Simulation summary

Calculations on ClHgTl (P4/nmm) with r2SCAN yield a cell parameter a of 4.459 angstrom, a unit-cell parameter c of 9.111 angstrom, a mass per unit volume of 8.076 g/cm3, a ⟨d_NN⟩ of 3.036 angstrom and a minimum atomic pair distance r_min of 2.978 angstrom.